{"formula": "amorphous In-Ga oxide (In:Ga = 1:5)", "case": "In atom (with a share of the trapped electrons; neighbours O at 2.16, 2.16, 2.22 and 2.35 Å; nearest metal Ga at 2.66 Å; 5.17 Å from the defect) at interstitial H (charge -1; as a hydroxyl; nearest metals Ga at 2.5 Å, In at 2.7 Å, Ga at 2.7 Å, Ga at 2.9 Å and Ga at 2.9 Å)", "xc": "r²SCAN", "remark": "a learned potential made the glass; metals trap two of the electrons, and in HSE06 such forms are almost never as stable as charge +1", "defect-induced increase in the s-electron population of the atom's sphere": 0.14}